First-principles data

formula, space group, functional, theoretical bandgap energy [eV]
monoclinic Ba2SnS4, P21/c, DD-r2SCANH with spin-orbit coupling, 3.67
hexagonal TlSnP, P63mc, HSE06, 0.00